First-principles data

## In3GaSe2S2 (space group P3m1), neutral vacant Se site (Va_Se) (site 2 of 2), under +1.5% of biaxial strain in the (0001) plane, 32-atom cell, from the pure elements
PBE+D3(BJ) results
formation energy: 2.2 eV

## SnCdSeTe (space group R3m), neutral Sn-on-Se antisite, 28-atom cell, from the pure elements
RPBE results
remark: doubtful: it includes the strain energy of another functional's geometry
formation energy: 1.6 eV

## ordered Mg0.5Zn0.5O (space group P-4m2), neutral H interstitial (H_i), 32-atom cell, from the pure elements
MACE-MPA-0+D3(BJ) (machine-learned potential) results
formation energy: 1.0 eV

## WMoB (space group P3m1), neutral W-on-Mo antisite (W_Mo), 27-atom cell, from the pure elements
PET-OMAD-S (machine-learned potential) results
formation energy: 0.1 eV

## TiHf2C2N (space group I4mm), neutral vacant Hf site (Va_Hf) (next to 5 C and 1 N), 30-atom cell, from the pure elements
DFT (PBEsol) results
formation energy: 7.8 eV

## ordered CdSe0.5Te0.5 (space group P-4m2), neutral vacant Te site (Va_Te), under +2% of biaxial strain in the (001) plane, 32-atom cell, from the pure elements
DFT-LDA results
formation energy: 2.6 eV

## Sn2Ge7Si7 (space group C2), neutral Ge vacancy (site 1 of 4), 32-atom cell, from the pure elements
DFT (PBE) results
remark: doubtful: it includes the strain energy of another functional's geometry
formation energy: 2.2 eV

## Mg3CdH5F3 (space group Amm2), neutral vacant H site (Va_H) (site 2 of 2), 24-atom cell, from the pure elements
DFT-LDA results
remark: doubtful: it includes the strain energy of another functional's geometry
formation energy: 1.3 eV

## TaWS2Se2 (space group P3m1), neutral S-on-Se antisite (next to 3 W), 24-atom cell, from the pure elements
vdW-DF-C09 results
remark: doubtful: it includes the strain energy of another functional's geometry
formation energy: -0.8 eV

## WMoSe2Te2 (space group P-6m2), neutral Mo-on-Te antisite, 24-atom cell, from the pure elements
rev-vdW-DF2 results
formation energy: 3.9 eV

## Sb2Se3 (space group Pnma), neutral Sb-on-Se antisite (3-fold site), 40-atom cell, Se-rich
PBE+D3(BJ) results
formation energy: 2.0 eV

## ordered Hf0.5Ti0.5O2 (space group C2/m), neutral H interstitial (H_i), 36-atom cell, from the pure elements
DFT (PBEsol) results
formation energy: 0.7 eV